DFT results

H2O2 adsorbed on amorphous Al2O3 with 7.2 OH per nm², coverage 0.90 per nm², intact / RPBE-D3//r2SCAN+rVV10 (remark: not checked against measurements; one small patch, and a learned potential made the glass; the surface is metastable, as it has a lower form) / adsorption energy (negative if bound): -1.12 eV
a-Si$_4$O$_5$N$_2$, one NH3 molecule, at the limiting aperture of a single model cell, centered 2.31 Å from the closest atom of the undeformed glass, with a nearest contact of 1.96 Å from diffusant H to network O / rev-vdW-DF2 on r2SCAN+rVV10 geometries (remark: not checked against measurements; a learned potential made the glass; one of the path's saddles is unconfirmed, so the barrier may be too low) / barrier to permeation (highest point of the easiest path through the glass, relative to the free gas): 0.41 eV / barrier to diffusion (highest point of the easiest path through the glass, relative to the lowest site): 1.51 eV